DFT results

| compound | space group | case | theory | remark | isotropic ⁶⁹Ga hyperfine coupling a [MHz] | axial ⁶⁹Ga hyperfine coupling b (A∥ = a + 2b) [MHz] |
|---|---|---|---|---|---|---|
| gallium nitride | - | gallium monovacancy (V_Ga), charge -2, spin 1/2, about Cs symmetry, nucleus: Ga with 4 N at 1.92 to 1.96 Å, 1.92 Å from the atom with the most spin, mean of 2 alike | HSE06 | the isotropic part lacks core polarization | -102 | 1.12 |
| β-Ga2O3 | C2/m | Ni on Ga's site, charge -1, spin 1, on the Ga site with 6 O at a mean 2.00 Å, about Cs symmetry, nucleus: Ga with 6 O at 1.95 to 2.09 Å, 3.06 Å from the atom with the most spin, mean of 2 alike | HSE06 | the isotropic part lacks core polarization | -6.03 | 0.52 |
| IGZO | No. 10 | lithium–silicon complex (Li_Zn–Si_Ga), Ga and Zn ordered in rows, charge +1, spin 1/2, about C1 symmetry, nucleus: Ga with 5 O at 1.87 to 2.08 Å, 1.92 Å from the atom with the most spin | HSE06 | the isotropic part lacks core polarization | -82.2 | -1.08 |
| gallium phosphide | - | vacancy–vacancy complex (V_Ga–V_P), charge -1, spin 1/2, about Cs symmetry, nucleus: Ga with 4 P at 2.36 to 2.38 Å, 3.71 Å from the atom with the most spin, mean of 2 alike | DD-PBE0 on HSE06 geometries | this charge is never the stable one; the isotropic part lacks core polarization | 28.3 | 2.12 |
| gallium arsenide | - | vacancy–hydrogen complex (V_As–H_i), charge -1, spin 1/2, about C1 symmetry, nucleus: Ga with 3 As at 2.49 to 2.67 Å, 1 Ga at 2.73 Å and 1 H at 2.77 Å, 3.62 Å from the atom with the most spin | DD-PBE0 on HSE06 geometries | this charge is never the stable one; rough, as it's sensitive to the k-mesh; the isotropic part lacks core polarization | 352 | 5.05 |